DFT results

CoFe₃Nb₂ (P6₃/mmc, No. 194), under 8 GPa
functional: GAM
remark: doubtful
average volume per atom: 13.2 Å³/atom

ordered Cs₀.₅K₂.₅Sb (P3m1, No. 156)
functional: PET-OMAD-S (machine-learned potential)
average volume per atom: 43.5 Å³/atom